Q: What does r2SCAN+rVV10 give for BaYAgS3 in P21/m?
A: The elastic constant (C11) is 67.1 GPa, the elastic constant (C12) is 36.2 GPa, the elastic constant (C13) is 37.0 GPa, the elastic constant (C22) is 116 GPa, the elastic constant (C23) is 35.2 GPa and the elastic constant (C33) is 103 GPa.

Q: What does r2SCAN+rVV10 give for K₂Na(CO₃)(HCO₃)·2H₂O in Pnma, No. 62?
A: The elastic constant (C44) is 7.3 GPa, the elastic constant (C55) is 13.4 GPa and the elastic constant (C66) is 5.0 GPa.

Task: estimate the r2SCAN+rVV10 result for monoclinic TaTe₂ in C2/m, No. 12.
Answer: elastic constant (C46) 16.8 GPa

Task: estimate the r2SCAN+rVV10 result for rubidium zirconium telluride (Rb₂ZrTe₃) in P2₁/c, No. 14.
Answer: elastic constant (C46) 0.3 GPa

Q: What does r2SCAN meta-GGA give for vanadium platinum germanide (VPtGe) in P2₁/m, No. 11?
A: The elastic constant (C11) is 237 GPa, the elastic constant (C12) is 147 GPa, the elastic constant (C13) is 117 GPa, the elastic constant (C22) is 197 GPa, the elastic constant (C23) is 132 GPa and the elastic constant (C33) is 309 GPa.

Q: What does r2SCAN meta-GGA give for lanthanum magnesium nitride (La₂MgN₂) in I4/mmm, No. 139?
A: The elastic constant (C11) is 167 GPa, the elastic constant (C12) is 64.4 GPa, the elastic constant (C13) is 60.8 GPa, the elastic constant (C33) is 127 GPa, the elastic constant (C44) is 66.9 GPa and the elastic constant (C66) is 60.9 GPa.

Q: What does r2SCAN meta-GGA give for NiAgZn2 in P4/mmm?
A: The elastic constant (C11) is 190 GPa, the elastic constant (C12) is 81.7 GPa, the elastic constant (C13) is 120 GPa, the elastic constant (C33) is 134 GPa, the elastic constant (C44) is 68.0 GPa and the elastic constant (C66) is 48.3 GPa.

Task: estimate the r2SCAN meta-GGA result for Ti₃Ga₂Al₃ intermetallic in Pmmm, No. 47.
Answer: elastic constant (C44) 102 GPa, elastic constant (C55) 84.4 GPa and elastic constant (C66) 106 GPa

Q: What does r2SCAN+rVV10 give for Ca₂GeSe₄ in Pnma, No. 62?
A: The elastic constant (C44) is 18.2 GPa, the elastic constant (C55) is 17.8 GPa and the elastic constant (C66) is 13.3 GPa.

Q: What does r2SCAN meta-GGA give for YScRh intermetallic in Pnma, No. 62?
A: The elastic constant (C11) is 117 GPa, the elastic constant (C12) is 69.4 GPa, the elastic constant (C13) is 59.2 GPa, the elastic constant (C22) is 111 GPa, the elastic constant (C23) is 73.5 GPa and the elastic constant (C33) is 103 GPa.

Task: estimate the r2SCAN+U result for Mn₂P₃O₁₀ in P1̄, No. 2.
Answer: elastic constant (C45) 13.3 GPa, elastic constant (C46) 1.4 GPa and elastic constant (C56) -4.6 GPa

Task: estimate the r2SCAN meta-GGA result for BaAl₄As₂O₁₂ in I4/m, No. 87.
Answer: elastic constant (C16) -41.2 GPa

Q: What does r2SCAN meta-GGA give for Rb₂Zr(IO₃)₆ in R3̄, No. 148?
A: The elastic constant (C11) is 62.7 GPa, the elastic constant (C12) is 15.5 GPa, the elastic constant (C13) is 8.0 GPa, the elastic constant (C33) is 50.7 GPa, the elastic constant (C44) is 20.0 GPa and the elastic constant (C14) is -2.7 GPa.

Task: estimate the r2SCAN meta-GGA result for La₆N₃SeS₂ in C2/m, No. 12.
Answer: elastic constant (C46) -13.4 GPa

Q: What does r2SCAN meta-GGA give for LaIn₄ intermetallic in Imma, No. 74?
A: The elastic constant (C11) is 85.4 GPa, the elastic constant (C12) is 38.5 GPa, the elastic constant (C13) is 50.3 GPa, the elastic constant (C22) is 86.3 GPa, the elastic constant (C23) is 26.8 GPa and the elastic constant (C33) is 86.7 GPa.

Q: What does r2SCAN+U+rVV10 give for indium chromium chloride (InCrCl₆) in C2, No. 5?
A: The elastic constant (C46) is -0.9 GPa.

Q: What does r2SCAN meta-GGA give for Gd2SiO5 in C2/c?
A: The elastic constant (C46) is 11.7 GPa.

Q: What does r2SCAN+rVV10 give for lanthanum bismuth selenide (LaBi₃Se₆) in P2₁/m, No. 11?
A: The elastic constant (C46) is 3.2 GPa.

Q: What does r2SCAN meta-GGA give for HfNi₂ZnAl₄ intermetallic in I4/mmm, No. 139?
A: The elastic constant (C11) is 243 GPa, the elastic constant (C12) is 66.2 GPa, the elastic constant (C13) is 88.7 GPa, the elastic constant (C33) is 227 GPa, the elastic constant (C44) is 96.6 GPa and the elastic constant (C66) is 89.4 GPa.

Q: What does r2SCAN+rVV10 give for La₆GeP₂Se₃ in C2/m, No. 12?
A: The elastic constant (C11) is 162 GPa, the elastic constant (C12) is 25.3 GPa, the elastic constant (C13) is 30.3 GPa, the elastic constant (C22) is 128 GPa, the elastic constant (C23) is 67.4 GPa and the elastic constant (C33) is 120 GPa.

Q: What does r2SCAN meta-GGA give for sodium lithium sulfide (NaLiS) in P4/nmm, No. 129?
A: The elastic constant (C11) is 82.7 GPa, the elastic constant (C12) is 6.4 GPa, the elastic constant (C13) is 24.4 GPa, the elastic constant (C33) is 67.7 GPa, the elastic constant (C44) is 26.3 GPa and the elastic constant (C66) is 22.6 GPa.

Task: estimate the r2SCAN meta-GGA result for SrIr2Zn2B in P4/mmm.
Answer: elastic constant (C11) 346 GPa, elastic constant (C12) 82.1 GPa, elastic constant (C13) 48.0 GPa, elastic constant (C33) 186 GPa, elastic constant (C44) 58.9 GPa and elastic constant (C66) 86.1 GPa

Q: What does r2SCAN+U give for calcium iron fluoride (CaFeF₆) in P1̄, No. 2?
A: The elastic constant (C45) is -0.3 GPa, the elastic constant (C46) is 10.0 GPa and the elastic constant (C56) is -15.9 GPa.

Task: estimate the r2SCAN meta-GGA result for Na₄TeO₅ in P1̄, No. 2.
Answer: elastic constant (C11) 153 GPa, elastic constant (C12) 22.2 GPa, elastic constant (C13) 31.8 GPa, elastic constant (C22) 128 GPa, elastic constant (C23) 30.7 GPa and elastic constant (C33) 146 GPa